hafnium zirconium vanadium nitride (Hf2ZrVN4) (R3m, #160), (11-20) slab, 4.7 Å film / r2SCAN meta-GGA / density of states within about 0.2 eV of the Fermi energy 0.386 states/eV per atom
Fe2Co intermetallic, (001) slab, about 12 Å thick ({110} on the underlying cubic axes), with Ru for the outermost Fe / vdW-DF-C09 / density of states within about 0.2 eV of the Fermi energy 1.466 states/eV per atom / spin polarization P close to the Fermi level -26.97 % / highest spin moment of any atom 2.424 Bohr magnetons
Cu2Sb2S5 (C2/m, #12) / r2SCAN+D3(BJ)-ATM+SOC / density of states within about 0.2 eV of the Fermi energy 0.557 states/eV per atom
niobium chromium telluride (NbCrTe5) (P21/m, #11), (100) slab, 8.8 Å film / DFT-LDA / density of states within about 0.2 eV of the Fermi energy 0.751 states/eV per atom / spin polarization P close to the Fermi level 33.81 % / highest spin moment of any atom 2.016 Bohr magnetons
molybdenum vanadium carbide (MoVC2), (10-10) slab, about 10 Å thick, with Si for the outermost C / HISS / density of states within about 0.2 eV of the Fermi energy 0.549 states/eV per atom
cerium osmium silicide (CeOs2Si2) (I4/mmm, #139), (100) slab, 4.2 Å film / DFT-LDA (remark: doubtful) / density of states within about 0.2 eV of the Fermi energy 0.875 states/eV per atom
Mn3Fe2Co2 intermetallic (R3m, #160), (11-20) slab, 6.0 Å film / DFT (PBEsol) (remark: doubtful) / density of states within about 0.2 eV of the Fermi energy 1.301 states/eV per atom / spin polarization P close to the Fermi level -3.43 % / highest spin moment of any atom 3.120 Bohr magnetons
PdCuZnAl (F-43m), (110) surface, 4.2 Å film / HSE06 hybrid DFT (remark: doubtful: the k-mesh, or the interpolation on it, may be too coarse) / density of states within about 0.2 eV of the Fermi energy 0.435 states/eV per atom
TiPd2Sn intermetallic (I4/mmm, #139), (100) slab, 4.3 Å film / HSE06 hybrid DFT / density of states within about 0.2 eV of the Fermi energy 0.436 states/eV per atom
magnesium nickel hydride (MgNi2H3) (Cmce, #64), (110) slab, 8.0 Å film / DFT (PBEsol) / density of states within about 0.2 eV of the Fermi energy 0.301 states/eV per atom
YPd3Au4 intermetallic (Immm, #71), (100) slab, 5.9 Å film / r2SCAN meta-GGA / density of states within about 0.2 eV of the Fermi energy 0.427 states/eV per atom
yttrium aluminum chloride (Y4AlCl5) (C2/m, #12) / HISS / density of states within about 0.2 eV of the Fermi energy 0.178 states/eV per atom
CrAl2 intermetallic (I41/amd, #141), (001) slab, 11.5 Å film / HISS / density of states within about 0.2 eV of the Fermi energy 0.286 states/eV per atom / spin polarization P close to the Fermi level -40.49 % / highest spin moment of any atom 3.924 Bohr magnetons
V3Ag2 (I4/mmm), (110) surface, 6.4 Å film / BLYP / density of states within about 0.2 eV of the Fermi energy 0.827 states/eV per atom
hafnium zirconium nitride (HfZr5N5) (C2/m, #12), (100) slab, 14.5 Å film / r2SCAN+SOC / density of states within about 0.2 eV of the Fermi energy 0.429 states/eV per atom
PdAuAgIn (I-4m2), (100) surface, 4.2 Å film / r2SCAN+SOC / density of states within about 0.2 eV of the Fermi energy 0.348 states/eV per atom
Zr2Ru3PdSi3 (Amm2), (010) surface, 5.4 Å film / HSE12s / density of states within about 0.2 eV of the Fermi energy 0.644 states/eV per atom
MgNi2In (P63/mmc), (10-10) surface, 7.4 Å film / r2SCAN+rVV10 (remark: doubtful) / density of states within about 0.2 eV of the Fermi energy 0.663 states/eV per atom
Mg3ScNi4 intermetallic (P4/mmm, #123), (110) slab, 4.4 Å film / r2SCAN+rVV10 / density of states within about 0.2 eV of the Fermi energy 0.732 states/eV per atom
niobium palladium silicide (NbPdSi) (P-62m, #189), (10-10) slab, 14.8 Å film / r2SCAN meta-GGA / density of states within about 0.2 eV of the Fermi energy 0.638 states/eV per atom
calcium platinum arsenide (CaPtAs) (P-6m2, #187), (11-20) slab, 8.4 Å film / r2SCAN meta-GGA / density of states within about 0.2 eV of the Fermi energy 0.465 states/eV per atom
MoCr8 intermetallic (I4/mmm, #139), (101) slab, 10.8 Å film / DFT-LDA / density of states within about 0.2 eV of the Fermi energy 0.984 states/eV per atom
SrZn3 (R-3m), (11-20) surface, 6.5 Å film / OFR2 / density of states within about 0.2 eV of the Fermi energy 0.637 states/eV per atom
Mg4Pd2GaAl intermetallic (P-6m2, #187), (11-20) slab, 10.9 Å film / BEEF-vdW / density of states within about 0.2 eV of the Fermi energy 0.508 states/eV per atom
BaNiGa2 intermetallic (R-3m, #166) / r2SCAN meta-GGA / density of states within about 0.2 eV of the Fermi energy 0.725 states/eV per atom / average vF 4.477 10⁵ m/s
PdCuAl2 (Fm-3m) / mTASK / density of states within about 0.2 eV of the Fermi energy 0.180 states/eV per atom / average vF 13.35 10⁵ m/s
Ti2FePt intermetallic (P4/mmm, #123), (110) slab, 10.1 Å film / HSE06 hybrid DFT / density of states within about 0.2 eV of the Fermi energy 0.587 states/eV per atom
manganese cobalt telluride (MnCoTe2) (P-4m2, #115), nanosheet, 1 layer / rVV10+SOC / density of states within about 0.2 eV of the Fermi energy 0.765 states/eV per atom / largest orbital moment magnitude on any atom 0.047 Bohr magnetons
BaZnIn (C2/m), (010) surface, 7.5 Å film / DFT-LDA / density of states within about 0.2 eV of the Fermi energy 0.737 states/eV per atom
B2 ScAg (Pm-3m), (110) surface, 12.0 Å film / r2SCAN meta-GGA / density of states within about 0.2 eV of the Fermi energy 0.826 states/eV per atom
AuCu intermetallic (I41/amd, #141), (110) slab, 12.0 Å film / rev-vdW-DF2 / density of states within about 0.2 eV of the Fermi energy 0.291 states/eV per atom
lanthanum nickel sulfide (La2NiS) (Cmcm, #63), (001) slab, 8.2 Å film / r2SCAN meta-GGA / density of states within about 0.2 eV of the Fermi energy 0.580 states/eV per atom